First-principles data

We ran HSEsol on CSe2 (space group #136) (pressure: 1 GPa) and found that its calculated band gap is 2.7 eV. When PtAgIr6 (space group #123) is calculated with r2SCAN meta-GGA, the density of states within about 0.2 eV of the Fermi level is 1.443 states/eV per atom. When SrMnAl3 (space group Pm-3m) is calculated with DFT (PBEsol), the shear modulus (Hill average) is 43.51 GPa, the Young's modulus (Hill average) is 109.4 GPa, the elastic constant C11 is 214.0 GPa, the elastic constant C12 is 5.70 GPa, the elastic constant C44 is 22.01 GPa and the highest zone-centre vibration of the computed cell is 460.5 cm⁻¹. We ran DFT (PBEsol) on Mg4Zn3O7 (space group R-3m) (-2% biaxial strain in the (0001) plane) and found that its calculated band gap is 2.4 eV.